Computed values

We ran r2SCAN on an O atom (bonded to 1 In, 1 Ga and 1 Zn; 1.71 Å from the defect) at an O vacancy holding two H (charge +2; as one H on metal and a hydroxyl; the missing O was bonded to 4 Zn; nearest metals Zn at 1.8 Å, Zn at 2.1 Å, Zn at 2.7 Å, Zn at 2.9 Å and Ga at 3.5 Å) in amorphous multicomponent oxide with In, Ga and Zn cations in a mole ratio of 1:3:6 (remark: not checked against measurements; a learned potential made the glass; without the cell's charged background, about 0.2 eV higher per unit of positive charge; with the core hole its sign may differ) and found that its initial-state O 1s core-level shift (CLS) from the mean O binding energy in the defect-free film is 0.27 eV and its initial-state O 1s core-level shift (CLS) from the same atom's binding energy in the pristine structure is 0.51 eV. When BH2 adsorbed on the Mo(110) surface precovered with 2.7 × 10^14 N(CH3)2/cm² (supercell area of 1.12 nm²) is calculated with r2SCAN+rVV10//rev-vdW-DF2 (remark: the same calculation in rev-vdW-DF2 missed its lab check on clean surfaces), the formation energy with BH3(g) and H2(g) as reference states is -2.74 eV and the weakening of adsorption relative to the clean surface (positive if weaker) is -0.09 eV. We ran RPBE on a single silicon atom on the (100) face of nickel and found that its nearest-neighbour distance to Ni at the preferred adsorption site is 2.25 angstrom, its vertical distance above the outermost atom of the clean surface, at the minimum-energy site is 1.35 angstrom, its Bader charge at the lowest-energy site is 0.40 e and its absolute value of the Hirshfeld-projected spin moment on the adatom, most stable site is 0.03 μ_B. When a Ta atom (in Cl3Ta; bonded to 3 Cl, and to 3 N of the surface) of the adsorbed product of the step N-TaCl4* + H → N-TaCl3* + HCl (earlier: TaCl5 binds at N-H and loses Cl as HCl) on θ-TaN(0001), with a full layer of NH in the places of the next N (surface coverage 1.12 nm⁻²) is calculated with RPBE ΔSCF on r2SCAN+rVV10 geometries (remark: not checked against measurements; an idealized termination; the program warned about the relaxation's electronic state; the slab is probably too thin, so it may be 0.4 eV off; the product may have lower forms; less sure for a transition metal in a compound), the shift in Ta 4f7/2 core ionisation energy (binding energy plus adsorbate-free surface work function) relative to tantalum attached to 5 Cl in TaCl5 gas is -6.38 eV. When Cl migration by the interstitial mechanism in TaSi2 (P6222) is calculated with RPBE on rescaled r2SCAN geometries (remark: not checked against measurements), the E_m (3D diffusion, without ZPE) is 0.82 eV and the energy barrier to diffusion in 3D with zero-point vibrational energy from r2SCAN is 0.79 eV. When an O atom (bonded to 1 In and 2 Ga at 1.79 to 2.34 Å) in amorphous In-Ga-O with In:Ga = 1:5 (pristine structure from quench run 8) is calculated with r2SCAN with semicore states (remark: such values missed their lab check; a learned potential made the glass), the ¹⁷O C_Q is 5.33 MHz. We ran rev-vdW-DF2//r2SCAN+rVV10 on the etch step (*N)2SiCl2 + HCl(g) → (*N)SiCl3 + *NH (HCl breaking the Si-N back bond; once the site has reacted with 1 HCl; the site also has a dative bond to *NH2) on β-Si3N4(0001) with a mixed termination of 6.0 NH and 6.0 Cl per nm² (cell area 1.50 nm²) (remark: r2SCAN+rVV10 missed its lab check on barriers; a barrierless path may exist; a higher saddle may lie on the way; includes the relief of any strain from the step before; other bonds change too; the saddle covers only a later part of the step) and found that its activation barrier with respect to the path's initial configuration is 3.92 eV and its barrier height relative to the separated reactants is 1.91 eV. When N substituting for O near the a-Al2O3/a-InGaZnO4 interface (6.6 Å into the amorphous InGaZnO4 from interface 2, at a site bonded to 2 Ga + 1 In + 1 Zn, Fermi level at the VBM of amorphous InGaZnO4, against N2 molecules and O2 molecules) is calculated with HSE06 (remark: one site in one model; not checked against measurements), the formation energy for a defect charge of 0 is 4.83 eV.